First-principles data

InGaAl₂N₄ [P4̄2m] by GW (G₀W₀@PBE) -> computed minimum direct energy gap 3.073 eV
SrLaAlO₄ [I4mm] by HSE06@PBE -> computed minimum direct energy gap 5.197 eV
SiGe₅N₈ [Pm], under biaxial strain of +1.5% in the (001) plane by HSE06@PBE -> computed minimum direct energy gap 3.857 eV
TiSi₃O₈ [P4̄m2] by B3LYP -> computed minimum direct energy gap 6.330 eV